When Gd3CuO6 [P-1] is calculated with r²SCAN+U, the frequency of the softest optical mode at the Brillouin-zone center is 53 1/cm.